| compound | space group | system | theory | remark | Ca-43 hyperfine principal value with the smallest modulus [MHz] | intermediate-magnitude principal value of the ⁴³Ca hyperfine tensor [MHz] | largest-magnitude principal value of the ⁴³Ca hyperfine tensor [MHz] |
|---|---|---|---|---|---|---|---|
| sapphire (Al2O3) | - | Si_Al–Ca_Al, charge -1, spin 1/2, about C1 symmetry, nucleus: Ca with 6 O at 2.06 to 2.29 Å, part of the defect, 3.1 Å from the atom with the most spin | HSE06 | this charge is never the stable one; the isotropic part lacks core polarization | -0.03 | 0.06 | -0.27 |
| wurtzite GaN | P6_3mc, No. 186 | Ca_Ga–Ca_Ga, charge -1, spin 1/2, about Cs symmetry, nucleus: Ca with 4 N at 2.20 to 2.24 Å, part of the defect, 2.24 Å from the atom with the most spin | HSE06 | the isotropic part lacks core polarization | -11.6 | -11.8 | -29.3 |